[DFT (r2SCAN)] Ti2SnN (space group R3m), (11-20) surface, 4.6 Å film: density of states within about 0.2 eV of the Fermi level = 0.633 states/eV per atom
[DFT (r2SCAN)] Ru2GeSi(0 0 1) surface (space group P2_1, No. 4), 14.3 Å thick film: mean distance to the nearest neighbour = 2.401 Å, distance between the film's outermost nuclei = 13.45 Å, shortest distance between two atoms = 2.325 Å
[AM05] Ni2ZrSnO6 (space group R3, No. 146) (remark: not the ground state): largest spin moment on one atom = 1.534 μB
[DFT (PBEsol)] Ti6Rh7Al16 (space group Fm-3m, No. 225), nickel on the rhodium site (site 1 of 2), 1-in-7 replacement: substitution energy = 0.53 eV